Calculations on PtCl₃I (C2/m, No. 12) with TASK yield a calculated band gap Eg of 0.80 eV.

With PBEsol, we obtain for B₂Ga₄As₃Sb₃ (P3m1, No. 156) (remark: metallic, and in good metals electrons carry most of the heat; the lattice part leaves out scattering by electrons, so may be too high) a lowest optical phonon frequency at Γ (imaginary shown as negative) of 32.39 cm^-1, an isotropic average of the lattice thermal conductivity tensor at 300 K of 5.210 W/mK, a κ_lat ⊥ c at 300 K of 5.069 W/mK and an average lattice thermal conductivity of the isotopically pure crystal at 300 K of 5.252 W/mK.

Calculations on MgO (P3m1) (+3.6% shear strain between [1-100] and [11-20]) with revPBE0 yield a calculated band gap Eg of 6.03 eV. Experiment gives unstrained MgO (Fm-3m) a band gap of 7.8 eV (direct).

Calculations on CuZrTi₄ (P4/mmm, No. 123) with SevenNet-l3i5 (machine-learned potential) (remark: doubtful: it relaxed to a cell whose proportions differ from the given one's by over 8%) yield an E_f of -0.05 eV per atom.

Calculations on SnAu₂S₂Se (Cmc2₁, No. 36) with PBEsol (remark: without LO-TO splitting) yield a highest-frequency Γ mode without LO–TO splitting of 372 cm^-1.

With PBEsol, we obtain for Zn₄BeS₅ (I4̄m2, No. 119) a directional harmonic mean hole mass ⟨1/mh*⟩⁻¹ of 0.408 m_0, a shear modulus (VRH average) of 38.66 GPa, a Young's modulus (Voigt–Reuss–Hill average) of 100.3 GPa, an elastic constant C11 of 141.5 GPa and an elastic constant C12 of 37.56 GPa.

Calculations on MgBa₃N₂O (P4/mmm, No. 123) with SevenNet-0 (machine-learned potential) yield a shear modulus (VRH average) of 23.06 GPa, a Young's modulus (Voigt–Reuss–Hill average) of 60.54 GPa, an elastic constant C11 of 70.35 GPa, an elastic constant C12 of 39.02 GPa, an elastic constant C13 of 42.54 GPa and an elastic constant C33 of 104.9 GPa.

With PBEsol, we obtain for LaSc2Ni (P4/mmm) an E_f of -0.20 eV per atom.

With PBEsol, we obtain for Li2LaBiSe2S2 (P2/m) a transverse elastic wave velocity in the polycrystal of 2.081 km/s and a Debye characteristic temperature from elastic data of 242.9 K.

With r²SCAN, we obtain for TaGe (Cmcm, No. 63) a density of states within about 0.2 eV of the Fermi energy of 0.568 states/eV per atom, a Drude ħω_p (rms average over x, y and z) of 4.226 eV and a ρ0λ averaged over transport directions of 13.10 10⁻¹⁶ Ω m².

With TPSSh, we obtain for In₉Al₃Ru₄ (P1, No. 1) (+2.4% equibiaxial strain in (001)) a calculated band gap Eg of 0.34 eV.

With HSE06, we obtain for W (Ibam) a density of states within about 0.2 eV of the Fermi energy of 0.691 states/eV per atom.

With r²SCAN, we obtain for Al₂ZnTa (P4/mmm, No. 123) an in-plane ρ0 × λ (⊥ c) of 10.57 10⁻¹⁶ Ω m² and a c-axis resistivity–mean free path product of 10.94 10⁻¹⁶ Ω m².

With SOGGA11, we obtain for TiSi₂C₃ (P6₃mc, No. 186) (+1% strain applied along the [0001] axis) a calculated minimum direct energy gap of 1.571 eV.

With PBEsol+DMFT, we obtain for Pt₄VHf₃ (I4mm, No. 107) a largest long-lived d-shell local moment in the paramagnetic state of 0.965 μ_B, a largest equal-time local magnetic moment of any d shell of 2.149 μ_B and a quasiparticle mass renormalization of 1.326.

Calculations on TiCs₂Br₅I (I4mm, No. 107) (+1% equibiaxial strain in (110)) with r²SCAN yield a lowest optical phonon frequency at Γ (imaginary shown as negative) of 27.02 cm^-1, a mean clamped-ion dielectric constant of 3.688 and a static refractive index n(0) averaged over directions of 1.921.

Calculations on AlNi (P3m1, No. 156) with OFR2 yield a density of states within about 0.2 eV of the Fermi energy of 0.587 states/eV per atom.

Calculations on Ba4PtP (P2/m) (+1% biaxial strain in the (010) plane, other dimensions held) with rMGGAC yield a density of states within about 0.2 eV of the Fermi energy of 0.606 states/eV per atom.

Calculations on MgHfN2 (R-3m) (at 5 GPa) with PBEsol yield a lowest optical phonon frequency at Γ (imaginary shown as negative) of 172.4 cm^-1.

Calculations on AlCuNiNb (P6̄m2, No. 187) with SevenNet-l3i5 (machine-learned potential) yield an elastic constant C44 of 46.36 GPa, a ν (Hill average) of 0.381, a polycrystalline longitudinal sound velocity of 5.709 km/s, a transverse elastic wave velocity in the polycrystal of 2.501 km/s and a Debye characteristic temperature from elastic data of 347.2 K.

Calculations on AgCd₂Fe (P4/mmm, No. 123) (+1% equibiaxial strain in (001)) with HSE06 (remark: doubtful) yield a V/N of 18.2 Å³ per atom.

Calculations on PtNiCr₂N (P4/mmm, No. 123) with HISS yield a density of states within about 0.4 eV of the Fermi energy of 0.352 states/eV per atom, a spin polarisation in the vicinity of the Fermi level of 11.24 % and a maximum local spin moment of 3.144 μ_B.

Calculations on GaIn₆P₇ (R3m, No. 160) with r²SCAN50 yield a V/N of 24.2 Å³ per atom.

With r²SCAN, we obtain for Tl3VO4 (Imm2) (+0.75% uniaxial strain along [100]) a V/N of 19.7 Å³ per atom.